Calculated properties

With r²SCAN + a Boltzmann size-effect model, we obtain for L21 Ni2ScAl (monocrystalline with (111) top facet, current flow along [10-1], zero surface specularity) (remark: not checked against measurements; its bulk resistivity comes from a calculation that missed its lab check) a thin-film resistivity at 295 K (5 nm thick) of 28.2 μΩ cm, a thin-film resistivity at 295 K (10 nm thick) of 20.4 μΩ cm and a thin-film resistivity at 295 K (20 nm thick) of 16.7 μΩ cm.
With rev-vdW-DF2, we obtain for the sublimation 1/2 Al2(C6H11O)2Cl4(s) → AlC6Cl2H11O(g) (C6H11O has SMILES [O-]C1CCCCC1) (molecular crystal, space group P-1, Z = 1 in the primitive cell) (remark: this method missed its lab check on differences between like compounds; this functional's sublimation energies depend on the pseudopotentials) a static sublimation energy (no vibrations) of 222.5 kJ/mol and a sublimation enthalpy at 298 K of 217.0 kJ/mol.
With r²SCAN+rVV10//rev-vdW-DF2, we obtain for the step in which surface-bound Al(N(CH3)2)3 and RhCl(CO)2 react to leave Al(N(CH3)2)3Cl and Rh(CO)2 bound to the (110) face of RhAl terminated by aluminum and rhodium (remark: this method puts whole depositions too far uphill) a reaction energy (each species adsorbed separately) of -0.65 eV.
With HSE06, we obtain for Cu_Si in elemental silicon-I (M_tot = 0 μ_B at q = -1, M_tot = 1 μ_B at q = -2) (remark: the spin is unsure; such barriers missed their lab check, and real ones can be far lower) a classical capture barrier from the configuration-coordinate curves (electron capture at charge -1) of 0.01 eV, a Marcus capture barrier (electron capture at charge -1) of 0.01 eV and a Marcus capture barrier (hole capture at charge -2) of 1.67 eV.
With RPBE on rescaled r²SCAN geometries, we obtain for interstitial O in RuSi (Pm-3m) (most stable site, O taken from H2O with release of H2) (remark: not checked against measurements) a solution energy (without zero-point energy) of 4.36 eV and a solution energy (with zero-point energy from r2SCAN) of 4.14 eV.
With r²SCAN, we obtain for As_Ga in ZB gallium monoarsenide (charge state 0) a Bader charge of As (one atom 0.0 Å from the defect's centre) of 0.23 e, a Bader charge of As (mean over 4 atoms 2.6 Å from the defect's centre) of -0.56 e, a Bader charge of Ga (mean over 6 atoms 4.0 Å from the defect's centre) of 0.67 e and a Bader charge of Ga (mean over 5 atoms 4.1 Å from the defect's centre) of 0.67 e.
Calculations on a surface Mo atom (bonded to 2 O and 10 Mo, and to Cl of the adsorbate; 1.1 Å below the adsorbate-free surface's top heavy atom; one of 2 alike) beside reacted TiCl4 (split into Cl2Ti (on Mo and O) and 2 × Cl (on Mo)) on Mo(110), with half a layer of O in threefold hollows (2×1) (coverage 0.89 per nm²) with r²SCAN on r²SCAN+rVV10 geometries (remark: other products may be lower) yield a Bader charge of Mo (ground state) of 0.71 e, a Bader charge of Mo (with the core hole, counting its charge) of 0.25 e and a range of the initial-state Mo 3d5/2 shifts over the like atoms (highest less lowest) of 0.11 eV.
Calculations on the reaction cyclo[C(C(CH2)(CH3))CH(O)CHC(CH2)CHCH]* → cyclo[C(C(CH2)2)CH(O)CHC(CH2)CHCH]* + H* on Ru(0001) with harmonic transition-state theory on optB88-vdW//rev-vdW-DF2 (remark: the same calculation in rev-vdW-DF2 missed its lab check on barriers) yield a log10 of the forward rate constant in s⁻¹ (200 °C) of 12.3, a log10 of the forward rate constant in s⁻¹ (300 °C) of 12.4, a log10 of the forward rate constant in s⁻¹ (400 °C) of 12.5 and a log10 of the backward rate constant in s⁻¹ (300 °C, per site at unit coverages) of 6.6.
Calculations on oxygen vacancy near the SiO2/Si(111) interface (within a-SiO2, 5.1 Å beyond interface 2, first shell of 2 Si) with HSE06 (remark: one site in one model; shallow levels aren't counted) yield a stable charge across the gap of Si of 0.00 e.
With rev-vdW-DF2//PBE0-D3(BJ), we obtain for the gas-phase reaction Zn(N(CH3)2)(C2H5) → ZnH(N(CH3)2) + C2H4 (remark: the same calculation in ωB97M-V missed its lab check on main-group barriers) an activation enthalpy at 298 K (one step) of 187.5 kJ/mol.
Calculations on polar orthorhombic (space group No. 29) Hf0.5Zr0.5O2 with Sn on 6.25% of cation sites and uncompensated V_O on 1.56% of the O sublattice (zero stress, single Hf15Zr15Sn2O63 SQS, homogeneous polarization switching via Pbcm, O ions crossing the cation planes) with r²SCAN+rVV10 yield a mean travel of the anions relative to the cations of 0.693 Å and an effective charge of an anion over its travel of -2.07 e.
Calculations on the etch reaction Co(s) + 2 HCl(g) + 2 NH3(g) → CoCl2(NH3)2(g) + H2(g) of bulk Co (P63/mmc) with RPBE//r²SCAN+rVV10 (remark: only r2SCAN+rVV10 has a lab check's verdict; another spin state is close in energy) yield an overall reaction energy per atom removed of -0.70 eV.
With r²SCAN+rVV10, we obtain for the reaction Hf(NMe2)4 → C8H23HfN4* + H* (by C-H scission; Hf(NMe2)4 = tetrakis(dimethylamido)hafnium) at a full inhibitor layer of 2,2,6,6-tetramethyl-3,5-heptanedione (enol) (bound by Hthd → C11H19O2* + ½ H2; 1.3 per nm²) on bare tungsten(110) (1.48 nm² supercell) (remark: not checked against measurements; other bonds change too) a reaction energy (from the separated reactants to the adsorbed products) of -0.78 eV.
With LAK with a full core hole on r²SCAN geometries, we obtain for an O atom (neighbours Zn at 1.93 Å (which has 4 O), In at 2.08 Å (5 O), In at 2.19 Å (6 O)) in amorphous In-Ga-Zn oxide (In:Ga:Zn = 5:1:6) (defect-free, quenched sample 3, 1 eV broadening, energy scale calibrated to ZnO's measured peak) (remark: not checked against measurements; a learned potential made the glass) a peak cross-section of the O K-edge absorption (1st of 4 peaks) of 0.63 Mb, a peak cross-section of the O K-edge absorption (2nd of 4 peaks) of 0.62 Mb, a peak cross-section of the O K-edge absorption (3rd of 4 peaks) of 0.77 Mb and a peak cross-section of the O K-edge absorption (4th of 4 peaks) of 0.45 Mb.
Calculations on the reaction Cu* + 2 Cl* + 2 PMe3(g) → Cu vacancy + CuCl2(PMe3)2(g) at a top Cu atom (originally bonded to 4 Cl) on (001)-oriented CuCl2 surface (1.67 nm² surface cell) with rev-vdW-DF2//r²SCAN+rVV10 (remark: not checked against measurements; a lower magnetic state may exist; its electronic state is in doubt) yield an overall reaction energy per atom removed of 0.12 eV.
Calculations on In2O3 (Ia-3) doped with lutetium to 9.5×10²⁰ cm⁻³ (3.12% of the indium sites) (periodically repeated neutral dopants, site with 6 O neighbors and point symmetry 2, r2SCAN lattice constants of the pristine host, no SOC) with HSE06 on r²SCAN geometries (remark: not checked against measurements; another form is close in energy, and other methods may prefer it) yield a shift of the valence band edge on doping (aligned at the host's cores) of -0.010 eV, a spectral weight kept by the valence band edge of 97 %, a share of the valence band edge on Lu of 0.1 %, a shift of the conduction band edge on doping (aligned at the host's cores) of 0.084 eV, a spectral weight kept by the conduction band edge of 98 % and a share of the conduction band edge on Lu of 1.0 %.
Calculations on the gas-phase adduct of WCl5 with SiH3N(CH3)2 preceding ligand exchange to W(N(CH3)2)Cl4 and SiH3Cl (doublet state) with ωB97X-D3(BJ) yield a Si-Cl distance (bond that the reaction forms) of 3.03 Å and a Si-Cl Mayer bond order (bond that the reaction forms) of 0.08.
With r²SCAN+rVV10, we obtain for Al adatom on a free-standing 1H-MoS2 monolayer with two neighbouring V_S2 column vacancies, top and bottom S missing in each (at the top of the penetration barrier) a distance from the sheet's mid-plane of 0.09 Å, a Bader charge of Al of 1.52 e, a Hirshfeld moment of Al of 0.01 μB, a net spin moment of 1 μB, a shortest Al-S distance of 2.32 Å and a shortest Al-Mo distance of 2.38 Å.
With r²SCAN+rVV10, we obtain for WOCl4 on the hydroxylated (0001) face of alpha-phase Al2O3 bearing 15.3 bridging OH nm⁻² (0.73 intact molecules per nm²) (remark: a bond of the surface opens) a shortest bond from adsorbate W to surface O of 2.01 Å, a shortest hydrogen bond (O-H···O, from the surface's H to the acceptor) of 1.86 Å, a largest change in W-Cl bond length on adsorption of 0.175 Å and a largest change in W-O bond length on adsorption of 0.030 Å.
Calculations on an O-site vacancy defect within a 180° ferroelectric domain wall lying in the (100) plane of tetragonal PbTiO3 (coherently strained on SrTiO3, defect in the +2 charge state at (0, 0.5, 0.5) of the non-polar reference cell, areal defect density on the wall 1/65 Å⁻²) with r²SCAN+rVV10 (remark: not checked against measurements; uncorrected for its images' field, which can attract the wall) yield a binding energy to the wall (positive if they attract) of 0.295 eV and a size of its energy difference between the two domains of 0.001 eV.
With r²SCAN+rVV10, we obtain for the reaction aniline → NHPh* + H* (dissociative adsorption) on adsorbate-free Cu(111) (0.88 nm² surface cell) a Bader charge of the reacting Cu atom at the transition state of 0.12 e, a Bader charge of the reacting N atom at the transition state of -1.12 e and a Bader charge of the reacting H atom at the transition state of -0.03 e.
Calculations on gaseous SbClBr2⁺ (doublet, cation of: dibromochloroantimony) with ωB97X-D3(BJ) yield a Sb-Cl distance of 2.261 Å, a Sb-Br distance (center to ligand) of 2.543 Å, a Br-Sb-Br angle of 68 degrees and a Br-Sb-Cl angle of 98 degrees.
Calculations on wurtzite AlN with Zn on 8.33% of the cation sites and Ti on 8.33% of the cation sites ((0001) film at -1% biaxial strain, one quasi-random Al40Zn4Ti4N48 cell, single domain) with r²SCAN (remark: not checked against measurements) yield an elastic constant C11 of 388 GPa, an elastic constant C12 of 155 GPa, an elastic constant C13 of 116 GPa, an elastic constant C33 of 359 GPa and an elastic constant C44 of 106 GPa.
With LAK on r²SCAN geometries, we obtain for a Zn atom (neighbours O at 1.90, 1.94, 2.03 and 2.04 Å; nearest metal In at 2.87 Å; 4.36 Å from the defect) at an O vacancy holding two H (charge +1; as two H on metals; the missing O was bonded to 2 In and 1 Ga; nearest metals Ga at 1.7 Å, In at 2.0 Å, In at 2.4 Å, Ga at 3.3 Å and Zn at 3.9 Å) in reduced-density amorphous InGaZnO4 (ρ = 4.75 g cm⁻³) (remark: a learned potential made the glass; the structure isn't a minimum in HSE06; the isotropic part lacks core polarization; this form is never the stable one in HSE06) an isotropic ⁶⁷Zn hyperfine coupling of 11.7 MHz, a principal ⁶⁷Zn hyperfine value (smallest in size) of 10.6 MHz, a principal ⁶⁷Zn hyperfine value (middle in size) of 10.8 MHz and a principal ⁶⁷Zn hyperfine value (largest in size) of 13.7 MHz.